Calculated properties

GGA-PBE run on MnRuPt3Ni3 (P4mm, No. 99), +3% biaxial strain in the (001) plane finished: out-of-plane strain ε⊥ for the (001) orientation = -3.781 %
GGA-PBEsol run on IrMn (P4/mmm, No. 123), -1.2% biaxial strain in the (001) plane finished: out-of-plane strain ε⊥ for the (001) orientation = 0.995 %
GGA-PBEsol run on LaCuOS (P4/nmm, No. 129), -1% biaxial strain in the (001) plane finished: out-of-plane strain ε⊥ for the (001) orientation = 1.101 %
GGA-PBEsol run on MnFe5Ni6 (P4/mmm, No. 123), -1% biaxial strain in the (001) plane finished: out-of-plane strain ε⊥ for the (001) orientation = 0.941 %
GGA-PBEsol run on NaLiFe2P2 (P4mm, No. 99), -1% biaxial strain in the (001) plane finished: out-of-plane strain ε⊥ for the (001) orientation = 1.083 %
GGA-PBE run on Ba2ZrSi2O8 (P4bm, No. 100), -1.5% biaxial strain in the (001) plane finished: out-of-plane strain ε⊥ for the (001) orientation = 1.661 %
GGA-PBEsol run on anatase TiO2 (I41/amd), +1% biaxial strain in the (001) plane finished: out-of-plane strain ε⊥ for the (001) orientation = -1.466 %
DFT-LDA run on Sr2TiSnO6 (P4mm, No. 99), +0.75% biaxial strain in the (001) plane finished: out-of-plane strain ε⊥ for the (001) orientation = -0.540 %
PBE+D3(BJ) run on CuSe (P4/nmm, No. 129), +2.4% biaxial strain in the (001) plane finished: out-of-plane strain ε⊥ for the (001) orientation = -2.184 %
GGA-PBE run on NaGdO2 (I41/amd), +3% biaxial strain in the (001) plane finished: out-of-plane strain ε⊥ for the (001) orientation = -3.487 %
GGA-PBE run on Sr2HfZrO6 (P4/mbm, No. 127), -1.2% biaxial strain in the (001) plane finished: out-of-plane strain ε⊥ for the (001) orientation = 0.647 %
GGA-PBEsol run on Sr2MnS4 (I4/mmm), +1.2% biaxial strain in the (001) plane finished: out-of-plane strain ε⊥ for the (001) orientation = -0.789 %
GGA-PBE run on CaMnF4 (I4/mcm), -2.4% biaxial strain in the (001) plane finished: out-of-plane strain ε⊥ for the (001) orientation = 1.172 %
GGA-PBEsol run on Ba2SrSn3O9 (P4/mmm, No. 123), +1.5% biaxial strain in the (001) plane finished: out-of-plane strain ε⊥ for the (001) orientation = -0.816 %
r2SCAN meta-GGA run on Y3Si6N11 (P4bm, No. 100), -1.5% biaxial strain in the (001) plane finished: out-of-plane strain ε⊥ for the (001) orientation = 0.494 %
GGA-PBEsol run on LiMg14BiO16 (P4/mmm, No. 123), +2% biaxial strain in the (001) plane finished: out-of-plane strain ε⊥ for the (001) orientation = -1.231 %
GGA-PBEsol run on PX-phase PbTiO3, +1.5% biaxial strain in the (001) plane finished: out-of-plane strain ε⊥ for the (001) orientation = -0.746 %
GGA-PBEsol run on HfGeO4 (I4_1/a, No. 88), +1.5% biaxial strain in the (001) plane finished: out-of-plane strain ε⊥ for the (001) orientation = -1.175 %
r2SCAN meta-GGA run on NbAg (P4/nmm), -0.5% biaxial strain in the (001) plane finished: out-of-plane strain ε⊥ for the (001) orientation = 0.526 %
GGA-PBEsol run on Fe5Pt2Ni3 (P4/mmm, No. 123), -0.5% biaxial strain in the (001) plane finished: out-of-plane strain ε⊥ for the (001) orientation = 0.553 %
GGA-PBEsol run on RhCuAl2 (P4/mmm, No. 123), +1% biaxial strain in the (001) plane finished: out-of-plane strain ε⊥ for the (001) orientation = -1.329 %
GGA-PBE run on YCd4PO4 (P4/mmm, No. 123), +1.6% biaxial strain in the (001) plane finished: out-of-plane strain ε⊥ for the (001) orientation = -1.044 %
GGA-PBEsol run on rutile SnO2 (P4_2/mnm, No. 136), +1.2% biaxial strain in the (001) plane finished: out-of-plane strain ε⊥ for the (001) orientation = -0.802 %
GGA-PBE run on MnFeCo3Ni3 (P-4m2, No. 115), +1% biaxial strain in the (001) plane finished: out-of-plane strain ε⊥ for the (001) orientation = -1.265 %
rev-vdW-DF2 run on PbCuO2 (P4/nmm, No. 129), +0.8% biaxial strain in the (001) plane finished: out-of-plane strain ε⊥ for the (001) orientation = -0.709 %
GGA-PBEsol run on MgNiH2 (P4/mmm, No. 123), +2% biaxial strain in the (001) plane (remark: doubtful) finished: out-of-plane strain ε⊥ for the (001) orientation = -1.724 %
r2SCAN meta-GGA run on defect chalcopyrite CdGa2Se4 (I-4, No. 82), -3% biaxial strain in the (001) plane finished: out-of-plane strain ε⊥ for the (001) orientation = 3.410 %
GGA-PBE run on Mg3In3Si2 (Pm, No. 6), -3.6% biaxial strain in the (001) plane finished: out-of-plane strain ε⊥ for the (001) orientation = 3.306 %
GGA-PBE run on ScAlN2 (P4/mmm, No. 123), -1% biaxial strain in the (001) plane finished: out-of-plane strain ε⊥ for the (001) orientation = 0.724 %
GGA-PBE run on cristobalite-type GeO2 (P4_12_12, No. 92), -0.8% biaxial strain in the (001) plane finished: out-of-plane strain ε⊥ for the (001) orientation = 0.431 %
r2SCAN meta-GGA run on defect chalcopyrite HgGa2Se4, -2% biaxial strain in the (001) plane finished: out-of-plane strain ε⊥ for the (001) orientation = 2.224 %
GGA-PBEsol run on W3MoO12 (I4mm), +1% biaxial strain in the (001) plane finished: out-of-plane strain ε⊥ for the (001) orientation = -0.803 %